Computed values

HSE06 gives the (10-11) surface of Mg4Au2In in R-3m (11.9 Å film) an electronic density of states near the Fermi level (within about 0.2 eV) of 0.381 states/eV per atom.

HISS gives the (110) surface of PdNi4Cu4 in I4/mmm (10.7 Å film) (remark: doubtful: it includes the strain energy of another functional's geometry) a surface energy γ of 0.73 J/m^2.

r2SCAN+SOC gives gallium incorporated on the lead sublattice in UPbO4 in Pbcm (site fraction 1/4) (remark: doubtful: the moment doesn't fit the electron count, so bands are partly filled on this k-mesh) a net spin magnetisation per cell of 0.830 μ_B, a maximum local spin moment of 0.494 μ_B and a magnitude of the largest atomic orbital magnetic moment of 0.272 μ_B.

AM05 gives a neutral nickel-site vacancy (site 3 of 3) in PtNi5Al6 in P4/mmm (48-atom supercell, elemental reference states) (remark: doubtful: it includes the strain energy of another functional's geometry) a formation energy of 1.44 eV.

HSE06 gives La3Co3Sb(0001) surface in P63/m (6.4 Å thick film) (remark: doubtful: it includes the strain energy of another functional's geometry) a surface energy γ of 1.37 J/m^2.

TM predicts that La2PtAl3 in R-3m has an electronic density of states near the Fermi level (within about 0.4 eV) of 0.595 states/eV per atom.

LDA gives ZrCoNiIn in F-43m a net spin moment of 0.13 μB/atom.

TM gives VCr5W2 in C2 an electronic density of states near the Fermi level (within about 0.4 eV) of 0.611 states/eV per atom.

sX-LDA gives a neutral tellurium-site vacancy in Cd2HgSe2Te in Cm (supercell size: 36 atoms) a calculated largest eigenvalue gap in the neighborhood of the Fermi level of 1.057 eV and a calculated energy of the lowest unoccupied state relative to the highest occupied state of 1.057 eV.

HSE06 gives La2O3(0001) surface in R-3c (5.1 Å thick film) an ionization potential (IP) of 4.12 eV.

SevenNet-0 (machine-learned potential) gives BaMn2Al9 in P6/mmm an elastic tensor component C44 of 30.34 GPa and a Poisson's ratio ν_H in the Hill approximation of 0.361.

GGA-PBEsol predicts that a neutral nitrogen-site vacancy in Sr2NiAuN in P4/mmm (30-atom supercell, elemental reference states) has a formation energy of 3.10 eV.

HSE06 predicts that Ti2Si3C5 in Imm2 has a calculated largest eigenvalue gap in the neighborhood of the Fermi level of 1.608 eV and a calculated energy of the lowest unoccupied state relative to the highest occupied state of 1.608 eV.

HSE06 gives CaRh2B2(010) surface in Fddd (9.2 Å thick film) a calculated band gap E_g of 0.00 eV.

GGA-PBEsol gives Sr2YTaO6 in I4/m a formation enthalpy of -3.28 eV per atom.

HSE06 gives Zn substituting for Al (next to 1 As and 3 Sb) in InAl3AsSb3 in Pm (1 in 12) a calculated largest eigenvalue gap in the neighborhood of the Fermi level of 0.705 eV and a calculated energy of the lowest unoccupied state relative to the highest occupied state of 0.000 eV.

GGA-PBEsol predicts that double perovskite Y2CoMnO6(010) surface (5.6 Å thick film) has a surface energy γ of 1.32 J/m^2.

r²SCAN gives CaMgZn2Se4 in Amm2 an electron band mass of 0.20 m₀.

r²SCAN gives a neutral Ru vacancy in Sc3Ru2IrAl3 in P-62m (27-atom cell) an average outward relaxation of the first-neighbor shell around the defect of 0.061 Å and a largest displacement of a host atom of 0.104 Å.

r2SCAN+D3(BJ) gives silicon incorporated on the gallium sublattice in In5GaSe3S3 in P3m1 (site fraction 1/4) (remark: doubtful: the moment doesn't fit the electron count, so bands are partly filled on this k-mesh) a net spin magnetisation per cell of 0.777 μ_B and a maximum local spin moment of 0.101 μ_B.

When SrBi2O6 (P-31m) is measured, the optical gap is 2.0 eV (diffuse reflectance). RS-DDH predicts that SrBi2O6 in P-31m has a calculated largest eigenvalue gap in the neighborhood of the Fermi level of 3.473 eV and a calculated energy of the lowest unoccupied state relative to the highest occupied state of 3.473 eV.

GGA-PBEsol gives KScTi2O6 in C2/c an average volume per atom of 15.7 Å3/atom.

r²SCAN predicts that the (100) surface of Cs2UO4 in I4/mmm (8.7 Å film) has an ionization potential (IP) of 3.66 eV.

r²SCAN predicts that a neutral platinum-site vacancy in Rh2Pt in Pnma (supercell size: 24 atoms) has an electronic density of states near the Fermi level (within about 0.4 eV) of 1.495 states/eV per atom.

SevenNet-0+D3(BJ) (machine-learned potential) predicts that monoclinic Cu2GeS3 has an average volume per atom of 18.0 Å3/atom.

OFR2 gives nitrogen incorporated on the carbon sublattice (site 1 of 2) in Ti4C3Bi in P63/mmc (with 16.7% nitrogen) an electronic density of states near the Fermi level (within about 0.4 eV) of 0.521 states/eV per atom.

GGA-PBEsol predicts that Mg2Pb2Se3Te in P1 (remark: doubtful: it relaxed to a cell whose proportions differ from the given one's by over 8%) has an electron band mass of 0.18 m₀.

r²SCAN predicts that sodium incorporated on the zirconium sublattice in ordered Zr0.5Ti0.5IrCoZn in P-4m2 (site fraction 1/4) has an electronic density of states near the Fermi level (within about 0.4 eV) of 0.417 states/eV per atom.

HSE06 predicts that TiAs(001) surface in P213 (12.5 Å thick film) has a workfunction of 4.35 eV.

vdW-DF3-opt1 predicts that a (10-10)-oriented film of Hf2ZnC (approximately 8 Å thick, indexed in the unit cell of the ordered structure) has an electronic density of states near the Fermi level (within about 0.2 eV) of 0.698 states/eV per atom.

r2SCAN+SOC gives Ca3PtAl3Sn2(10-10) surface in P-62m (12.5 Å thick film) an electronic density of states near the Fermi level (within about 0.2 eV) of 0.449 states/eV per atom.

AM05 predicts that a neutral Sb vacancy in Sc3Sb2S in P-3m1 (24-atom cell, from the pure elements) (remark: doubtful: it includes the strain energy of another functional's geometry) has a formation energy of 2.95 eV.